formula	space group	case	functional	remark	net spin moment of the cell [μB]	largest spin moment on one atom [μB]
Sn3Pt2S10	P-3m1	neutral Sn interstitial, 45-atom cell	HSE06+D3(BJ)	doubtful	0.500	0.045